Computed values

formula & symmetry & case & theory & formation energy [eV/atom] \\
\hline
Mo$_4$S$_5$SeTe$_2$ & #8 & two-dimensional crystal, 1 monolayer & r2SCAN+D3(BJ) & -0.72 \\